LAK on r²SCAN geometries run on amorphous InGaZnO4, In atom (with a share of the trapped electrons; neighbours O at 2.10, 2.16, 2.25 and 2.26 Å; nearest metal Ga at 2.63 Å; 1.86 Å from the defect) at an O vacancy (charge 0; the missing O was bonded to 2 In and 1 Ga; nearest metals Ga at 1.7 Å, In at 1.9 Å, In at 2.7 Å, In at 3.5 Å and In at 3.6 Å) (remark: such values missed their lab check, which had only other elements; a learned potential made the glass) finished: ¹¹⁵In quadrupolar coupling constant C_Q = -251 MHz, EFG asymmetry parameter η = 0.56